## SnGa2Ni2 (P-3m1)
PET-OMat-S (machine-learned potential) results
lowest optical phonon at the zone centre (negative if imaginary): 76.90 cm⁻¹

## CdI2-type stannic selenide
HLE17 results
median energy of the optical transitions: 4.153 eV

## ordered LiMg0.5Cd0.5As (P-4m2)
PBEsol results
mean electron mass: 0.08 electron masses

## HfTa2C3 (Immm)
r2SCAN results
energy of formation: -0.90 eV per atom

## Ga8P7As (R3m)
PBEsol results
lowest optical phonon at the zone centre (negative if imaginary): 38.07 cm⁻¹
mean lattice thermal conductivity at 300 K: 43.96 W/(m K)
lattice thermal conductivity across the c axis at 300 K: 49.80 W/(m K)
lattice thermal conductivity along the c axis at 300 K: 32.28 W/(m K)
mean lattice thermal conductivity at 300 K with a single isotope of each element: 46.34 W/(m K)

## TeS (P1)
HSE06 results
computed smallest direct gap: 1.339 eV

## Fe2CaSi2 (I4/mmm), +2% [100] uniaxial strain, lateral dimensions fixed
r2SCAN results
remark: without LO-TO splitting
top optical phonon: 358 cm⁻¹

## SnGeSi (P3m1), (0001)-plane biaxial strain: -1%
SevenNet-l3i5 (machine-learned potential) results
energy relative to the unstrained cell: 1.631 meV/atom
mean in-plane stress, positive in tension: -1.027 GPa

## Pd2Ta3 (I4/mmm)
SevenNet-0 (machine-learned potential) results
shear modulus (Hill average): 23.27 GPa
Young's modulus (Hill average): 67.31 GPa
elastic constant C11: 211.7 GPa
elastic constant C12: 202.0 GPa
elastic constant C13: 200.2 GPa
elastic constant C33: 274.9 GPa

## ordered RbAuSe0.5Te0.25S0.25 (Imm2)
HSE06 results
volume: 35.3 Å³ per atom

## In2ScYN4 (I4/mmm), external pressure of 4 GPa
HSE06 results
volume: 12.5 Å³ per atom

## ordered Hg0.375Zn0.625S0.875Se0.125 (P3m1)
PET-MAD-S 1.6 (machine-learned potential) results
remark: without LO-TO splitting
top optical phonon: 330 cm⁻¹